formula	symmetry	theory	EFG V_zz (P) [×10²¹ V/m²]	electric field gradient asymmetry η at the phosphorus nucleus
SrSiP2	I-42d, tetragonal	r²SCAN	5.78	0.53